Formula & Symmetry & System & Theory & Remark & Theoretical bandgap [eV] & observed \\
\hline
BaGa2SiTe6 & I222 & - & hybrid DFT (HSE06) & - & 0.87 & - \\
lutetium(III) telluride (Lu$_2$Te$_3$) & Cmc2$_1$ & - & hybrid DFT (HSE06) & - & 1.25 & - \\
Cs2PdH4 & P42/mnm & - & hybrid DFT (HSE06) & - & 4.22 & - \\
Th-Pt compound Th$_7$Pt$_3$ & P6$_3$mc & - & r2SCAN+rVV10 & - & 0.00 & band gap 0 eV (D10_2, a metal, no gap) \\
Mg-Pd-Au-Zn compound MgPdAu$_4$Zn$_4$ & R$\bar{3}$m & - & DFT (r2SCAN) & - & 0.00 & - \\
LiBiO$_2$ (lithium bismuth oxide) & C2/c & - & r2SCAN+D4 & - & 2.85 & - \\
NaLuO$_2$ (sodium lutetium oxide) & P6$_3$/mmc & - & hybrid DFT (HSE06) & - & 5.29 & - \\
HfPoSe & Pnma & - & DFT (r2SCAN) & - & 0.00 & - \\
Ce-Zr compound CeZr$_3$ & Pm$\bar{3}$m & - & DFT (PBE) & - & 0.00 & - \\
Pt$_3$ThS$_4$ (platinum thorium sulfide) & Pm$\bar{3}$n & - & r2SCAN+rVV10 & - & 0.00 & - \\
tetragonal zinc phosphide & - & start: r²SCAN & GW (G0W0@r2SCAN) & - & 1.21 & band gap 1.5 eV (300 K, direct) \\
Br6 Cs2 W1 & Fm-3m & - & hybrid DFT (HSE06) & - & 1.01 & - \\
TlPbOBr & P4/nmm & - & HSE06+D3 & - & 1.26 & - \\
PdZnSb2F16 & P-1, no. 2 & - & hybrid DFT (HSE06) & - & 3.84 & - \\
CsAgCu$_2$S$_2$ (cesium silver copper sulfide) & C2/m & - & hybrid DFT (HSE06) & - & 2.65 & - \\
Ra-Pd-Au-Tl compound Ra$_2$Pd$_2$AuTl & Cm & - & DFT (r2SCAN) & - & 0.00 & - \\
Sr$_2$W$_6$P$_9$ (strontium tungsten phosphide) & P$\bar{6}$2m & spin-paired calculation & DFT (PBE) & - & 0.00 & - \\
LuBN$_2$ & R$\bar{3}$m & - & hybrid DFT (HSE06) & - & 3.94 & - \\
LuAcPt & P4/nmm & - & r2SCAN+rVV10 & - & 0.00 & - \\
CaY$_2$S$_4$ (calcium yttrium sulfide) & Fd$\bar{3}$m & - & hybrid DFT (HSE06) & - & 3.53 & - \\
strontium hydroxide (Sr(OH)$_2$) & Pnma & - & hybrid DFT (HSE06) & - & 5.92 & - \\
LiTl2BO3 & R3 & - & r2SCAN+rVV10 & - & 2.31 & - \\
VTcO6 & C2 & - & r2SCAN+rVV10 & - & 1.75 & - \\
LaRhSi (lanthanum rhodium silicide) & P4/nmm & - & DFT (r2SCAN) & - & 0.00 & LaRhSi (cubic, P213): band gap 0 eV (a metal, no gap) \\
melilite-type Y$_2$Be$_2$GeO$_7$ & - & - & DFT (r2SCAN) & - & 5.39 & - \\
Rh$_3$Ga$_2$Ge$_5$ (rhodium gallium germanide) & Fmm2 & - & DFT (r2SCAN) & - & 0.00 & - \\
CaCuOCl & Cmcm & - & hybrid DFT (HSE06) & - & 3.61 & - \\
B1 calcium polonide & - & - & hybrid DFT (HSE06) & - & 2.07 & - \\
MgCN2 & P63/mmc & - & hybrid DFT (HSE06) & - & 4.97 & - \\
CuThNSe & P4/nmm & - & hybrid DFT (HSE06) & - & 2.26 & - \\
Ba$_3$Sb$_2$O$_3$ & P6$_3$mc & - & an optimally tuned hybrid with spin-orbit coupling & - & 1.89 & - \\
HoOF & R-3m & - & hybrid DFT (HSE06) & 4f levels left out & 6.80 & - \\